DFT results

Ni₂Nb₃Ta (Fmm2, No. 42) by r2SCAN meta-GGA => shortest Ni–Ni bond length 2.43 Å, Nb–Ni nearest-neighbor distance 2.62 Å, Ta–Ni nearest-neighbor distance 2.62 Å
Zr₄AgSe₈ (R3̄m, No. 166) by r2SCAN+rVV10 => Zr–Se nearest-neighbor distance 2.69 Å, Ag–Se nearest-neighbor distance 2.81 Å
CeNa₂Sb₂Se₆ (C2/m, No. 12) by r2SCAN+rVV10 => Sb–Se nearest-neighbor distance 2.82 Å, Ce–Se nearest-neighbor distance 2.84 Å, Na–Se nearest-neighbor distance 2.98 Å
In₂ScSr (P4/mmm, No. 123) by r2SCAN meta-GGA => Sc–In nearest-neighbor distance 3.10 Å, Sr–In nearest-neighbor distance 3.49 Å
Zn₂Pt₄Pd₃ (C2/m, No. 12) by r2SCAN meta-GGA => Pd–Zn nearest-neighbor distance 2.61 Å, Pt–Zn nearest-neighbor distance 2.66 Å, shortest Pt–Pt bond length 2.68 Å
Gd5Tc2O12 (C2/m) by r2SCAN meta-GGA => Tc–O nearest-neighbor distance 1.94 Å, Gd–O nearest-neighbor distance 2.27 Å
VRbFrS₃ (C2/m, No. 12) by r2SCAN+rVV10 => V–S nearest-neighbor distance 2.14 Å, Rb–S nearest-neighbor distance 3.31 Å, Fr–S nearest-neighbor distance 3.51 Å
Ga₃Ba₄Si (Pmm2, No. 25) by r2SCAN meta-GGA => shortest Ga–Ga bond length 2.63 Å, Ga–Si nearest-neighbor distance 2.66 Å, Ba–Ga nearest-neighbor distance 3.45 Å, Ba–Si nearest-neighbor distance 3.45 Å
AlPdRuSc (P4mm, No. 99) by r2SCAN meta-GGA => Ru–Al nearest-neighbor distance 2.60 Å, Pd–Al nearest-neighbor distance 2.70 Å, Sc–Ru nearest-neighbor distance 2.73 Å
K₈H₃Cl₄F (R3̄m, No. 166) by r2SCAN+rVV10 => K–F nearest-neighbor distance 2.79 Å, K–H nearest-neighbor distance 2.85 Å, K–Cl nearest-neighbor distance 3.05 Å
ZnPt₄Mn₃ (Pmmm, No. 47) by r2SCAN meta-GGA => Mn–Pt nearest-neighbor distance 2.70 Å, Pt–Zn nearest-neighbor distance 2.70 Å
Bi₆SnIn₂Ba₃ (P3̄m1, No. 164) by r2SCAN+rVV10 => Sn–Bi nearest-neighbor distance 3.12 Å, In–Bi nearest-neighbor distance 3.26 Å, Ba–Bi nearest-neighbor distance 3.57 Å